First-principles data

According to r2SCAN+D3(BJ), CdI2-type HfTe$_{2}$ has a mean atomic volume of 30.7 Å³ per atom.

At the mTASK level, Sr2Sn2SeS3 [I4/mmm] shows a hole eff. mass (directional harmonic avg.) of 0.064 m₀.

At the r2SCAN+rVV10 level, tetragonal Cu$_{2}$MoSe$_{4}$ [I$\bar{4}$2m] shows a median energy of optical transitions of 3.436 eV.

According to rVV10, trigonal SnPt$_{2}$S$_{3}$Se$_{3}$ [P3m1] has a G$_{H}$ of 26.08 GPa, an E$_{VRH}$ of 66.05 GPa, a C11 of 150.3 GPa, a C12 of 45.12 GPa and a C13 of 26.48 GPa.